First-principles data

According to optB88-vdW, a (10-11) film of LiNbO3 (about 9 Å thick) has an electron affinity χ of 3.8 eV.
According to r2SCAN, a (001) slab of diamond cubic Si (H-terminated 17.8 Å slab) has an electron affinity χ of 3.9 eV.